According to r2SCAN+rVV10, an As dangling bond (back-bonded to two Ga) near the Al₂O₃/As-terminated GaAs(001) interface (0.7 Å into the GaAs from interface 1, the upper As-terminated (001) face of GaAs against Al2O3, total charge 0, reaction: among the atoms of As• + NH3, a step that breaks As-As, Al-N and N-H and forms As-N, As-H and Al-N) (remark: one path at one site in one model; a more direct path may be much lower; not checked against measurements) has a forward barrier of 2.57 eV and a reverse barrier of 1.81 eV.
According to RPBE, near-interface trivalent silicon (two Si back bonds, one O back bond), SiO₂ on Si(001) (1.2 Å into the Si from interface 1, total charge 0, reaction: Si• + NH3 → Si-NH2 + H) (remark: one path at one site in one model; the bonds that change differ from those named; the released atom ends up bonded, not free; only one step of a longer route, starting from an intermediate; not checked against measurements) has an energy of the transition state relative to the neutral dangling bond alone and NH3 in the gas of 0.62 eV.